Computed values

When MnCl3 [C2/m] is calculated with r²SCAN+U, the net magnetic moment is 0.00 μB per atom.
We ran PBE on Eu3F3NaO2 [#160] and found that its net magnetic moment is 2.33 μB per atom.